DFT results

Compound; Space group; Case; Method; Calculated energy gap [eV]
hexagonal Hf2GeN (11-20) surface; P63/mmc; film 4.8 angstroms in thickness; HSE06 hybrid DFT; 0.00